Calculated properties

Within DFT-r2SCAN, Li2NiVO4 (Cm) is found to have a ρ_calc of 4.58 g/cm3, a decomposition energy ΔEd (compound minus competing phases) of 100 meV/atom and a cohesive energy Ec of 5.12 eV atom⁻¹. In2ZrBr6 (I4/m) was studied in r²SCAN+rVV10, where its ρ_calc equals 4.70 g/cm3, its decomposition energy ΔEd (compound minus competing phases) equals 5 meV/atom and its cohesive energy Ec equals 3.48 eV atom⁻¹.